At the r²SCAN + Landauer transport level, Mn at the Σ9 (114)[1-10] symmetric tilt grain boundary in fcc Rh (substituting for Rh, 3.26 solute atoms per nm²) (remark: this method missed its lab check on pure metals' clean boundaries; what a magnetic solute adds depends strongly on the functional; may not be converged) shows an AR_↑ of 1.12 fΩ m² and a specific resistance for spin-down electrons of 1.17 fΩ m².

At the r²SCAN + Landauer transport level, the Mn-decorated Σ3(112)/[1-10] STGB in fcc-Cu (substitutional at Cu site, 1.6 solute atoms/nm²) (remark: this method missed its lab check on pure metals' clean boundaries; the functionals differ widely on the added resistance; what a magnetic solute adds depends strongly on the functional; may not be converged) shows an AR_↑ of 0.210 fΩ m² and a specific resistance for spin-down electrons of 0.383 fΩ m².

According to LDA + Landauer transport, Mn at the Σ7 (0001) twist grain boundary in hcp Ru (substituting for Ru, 2.26 solute atoms per nm²) (remark: the same calculation in r2SCAN missed its lab check on pure metals' clean boundaries; the functionals differ widely on the added resistance; what a magnetic solute adds depends strongly on the functional; may not be converged) has an AR_↑ of 1.28 fΩ m² and a specific resistance for spin-down electrons of 1.39 fΩ m².

According to LDA + Landauer transport, (011)-twinned MnP-type NiSi with Si replaced by Mn at the twin boundary (number of solute atoms per unit GB area = 3.01 nm⁻²) (remark: the same calculation in r2SCAN missed its lab check on pure metals' clean boundaries; the solute hardly binds there; the solute's site lies off the boundary plane; the solute changed the boundary's structure; what a magnetic solute adds depends strongly on the functional; may not be converged) has an AR_↑ of 4.88 fΩ m² and a specific resistance for spin-down electrons of 4.09 fΩ m².

At the r²SCAN + Landauer transport level, Mn at the Σ13 (510)[001] symmetric tilt grain boundary in bcc Mo (substituting for Mo, 1.32 solute atoms per nm²) (remark: this method missed its lab check on pure metals' clean boundaries; the functionals differ widely on the added resistance; what a magnetic solute adds depends strongly on the functional; the functionals differ on the solute's moment; may not be converged) shows an AR_↑ of 1.27 fΩ m² and a specific resistance for spin-down electrons of 1.25 fΩ m².